DFT results

DFT (PBEsol) run on NbRuFe4 (F-43m) (remark: without LO-TO splitting) finished: highest-frequency Γ mode without LO–TO splitting = 390 cm^-1
DFT (LDA) run on Bi2 O1 Sr4 (I4/mmm) finished: calculated energy band gap = 0.84 eV